Within rev-vdW-DF2 with spin-orbit coupling, an antiparallel bilayer of MoSe2 on WSe2 midway between AbA BaB and AbA CbC stacking (notation starts at the bottom, capitals mark anions, common in-plane lattice imposed, charge added by symmetric dual gating, carriers thermalized at 300 K, structure kept fixed) (remark: not checked against measurements) is found to have an electronic free energy relative to AbA BaB stacking with 3×10¹³ electrons per cm² of 26.68 meV per unit cell. Within DFT (LDA), an antiparallel bilayer of WS2 on MoS2 midway between AbA BaB and AbA CbC stacking (notation starts at the bottom, capitals mark anions, common in-plane lattice imposed, charge added by symmetric dual gating, carriers thermalized at 300 K, structure kept fixed) (remark: not checked against measurements) is found to have an electronic free energy relative to AbA BaB stacking with 3×10¹³ electrons per cm² of 28.14 meV per unit cell.